Simulation summary

compound & case & functional & remark & kinetic isotope effect on the forward rate, hydrogen over deuterium (at 125 °C) & kinetic isotope effect on the forward rate, hydrogen over deuterium (at 400 °C) \\
\hline
Si DB backed by three O atoms near the Si(110)/SiO₂ interface & 4.3 Å into the amorphous SiO2 from interface 2, total charge 0, reaction: Si-H + HCl → Si-Cl + H2 & r2SCAN + harmonic transition-state theory & one path at one site in one model; the reactants have a lower arrangement; only H's modes are counted; no tunnelling; not checked against measurements & 2.5 & 2.0 \\